Computed values

bare (100) face of TiN, reaction MoCl5 → MoCl4* + Cl* at a full inhibitor layer of iodoethane (bound by EtI → C2H5* + I*; 1.7 per nm²), less one molecule per cell,, lateral cell area 1.78 nm², under 10 Pa of gas | transition-state theory on optB88-vdW//r2SCAN+rVV10 (remark: not checked against measurements; an unconfirmed saddle; its electronic state is in doubt; the inhibitors move aside, over an unknown barrier; the product can fall back, so it assumes a further step that takes 1 s; with estimated vibrations) | log10 of the net rate per site in s⁻¹, ignoring competing reactions (250 °C) 2.1 | log10 of the net rate per site in s⁻¹, ignoring competing reactions (400 °C) 1.8 | log10 of the net rate per site in s⁻¹, ignoring competing reactions (550 °C) 1.5
bare tungsten(110), reaction [C8H17S]* + Mo(CO)6 → [C8H17S]Mo(CO)5* + CO at a full inhibitor layer of 1-octanethiol (bound by OctSH → C8H17S* + ½ H2; 6.1 per nm²), 1.48 nm² surface unit cell | r2SCAN+rVV10 (remark: not checked against measurements; from a constrained structure, not a true saddle) | transition-state energy (relative to the separated reactants) 3.82 eV | activation barrier (from the adsorbed state) 4.12 eV
amorphous HfO$_2$ with 6.7 OH/nm², H2O adsorbed on a full inhibitor layer of iodoethane (bound by EtI → C2H5* + I*; 1.7 per nm²), 1.19 nm² surface unit cell | transition-state theory on rev-vdW-DF2//r2SCAN+rVV10 (remark: r2SCAN+rVV10 missed its lab check on layers' densities and losses; one patch of a glass that a learned potential made) | Arrhenius activation energy of molecular desorption (250 °C) 0.58 eV | log10 of the rate constant of molecular desorption in s⁻¹ (150 °C) 9.3 | log10 of the rate constant of molecular desorption in s⁻¹ (250 °C) 10.6 | log10 of the rate constant of molecular desorption in s⁻¹ (350 °C) 11.5 | log10 of the rate constant of molecular desorption in s⁻¹ (450 °C) 12.1
bare copper(111), reaction HfCp(OMe)3 → Hf(OMe)3* + C5H5* (HfCp(OMe)3 = (cyclopentadienyl)trimethoxohafnium) at a full inhibitor layer of butanethiol (bound by BuSH → C4H9S* + ½ H2; 6.1 per nm²), lateral cell area 1.48 nm², under 10 Pa of gas | transition-state theory on r2SCAN+rVV10 (remark: not checked against measurements; a structure isn't fully relaxed; a surface atom is drawn up, over an unknown barrier; from a constrained structure, not a true saddle; its electronic state is in doubt; the final products' energy is unknown; with estimated vibrations) | log10 of the net rate per site in s⁻¹, ignoring competing reactions (150 °C) -53.3 | log10 of the net rate per site in s⁻¹, ignoring competing reactions (250 °C) -43.8 | log10 of the net rate per site in s⁻¹, ignoring competing reactions (350 °C) -37.4
amorphous SiO2 with 4.1 OH per nm², reaction O-[C10H23Si]* + MoO2Cl2 → O-MoOCl2(O[C10H23Si])* at a full inhibitor layer of (dimethylamino)dimethyl(octyl)silane (bound by SiMe2(nOct)(NMe2) + H* → SiC10H23* + C2H7N; 2.8 per nm²), 1.45 nm² cell | r2SCAN+rVV10 (remark: an unconfirmed saddle; one patch of a glass that a learned potential made; the slab has a lower form) | Bader charge of the reacting Si atom at the transition state 2.98 e | Bader charge of the reacting Mo atom at the transition state 2.56 e